- Li3AlN2 (space group Ia-3), N on Al's site: HSE06 transition level (2+/0) above Ev 0.89 eV, transition level (2+/0) below Ec 3.26 eV, transition level (0/2-) above Ev 2.28 eV, transition level (0/2-) below Ec 1.87 eV, triple acceptor level (2-/3-) above Ev 3.45 eV, triple acceptor level (2-/3-) below Ec 0.70 eV
- monoclinic hafnium(IV) oxide (space group #14), Ti–Zr defect pair (Ti_Hf–Zr_Hf): r²SCAN acceptor level (0/-) above Ev 3.31 eV, double acceptor level (-/2-) above Ev 4.40 eV
- BaGaGe (space group #194), Ga_Ge–Ge_Ga double antisite, charge: 0: r²SCAN (remark: Another defect let the crystal relax to a form that is 3 meV per atom lower, so the crystal may be unstable, though in a metal so small a gain may come from the sampling of k-points) site-exchange energy for two neighboring atoms 0.11 eV
- CaW2O6 (space group #31): r²SCAN magnetization M 0.0 μB/atom
- 4H-carborundum, Sr on the Si site (Sr_Si), site 2a at 0 0 0, in the growth that favours it most: r²SCAN with HSE06 band edges (remark: further charges may be stable) formation energy E_f of the defect with charge +1 for a Fermi level at the top of the valence band 6.38 eV, formation energy E_f of the defect with charge 0 for a Fermi level at the top of the valence band 7.39 eV, formation energy E_f of the defect with charge -1 for a Fermi level at the top of the valence band 8.84 eV, formation energy E_f of the defect with charge -2 for a Fermi level at the top of the valence band 10.78 eV
- Pd2Al (space group #62), (100) surface, Pd-terminated, with Pd and Al beneath: r²SCAN surface energy γ 1.8 J/m^2
- La2MgGeO6 (space group R-3), O vacancy: DD-RSH-CAM transition level (2+/0) above Ev 4.21 eV, transition level (2+/0) below Ec 2.88 eV
- Ba4HfTi3O12 (space group #107), (110) surface, terminated by a half-occupied layer of O, with Ba2Ti2O2 beneath, from the bulk band edges: HSE06 E_vac − E_CBM 3.1 eV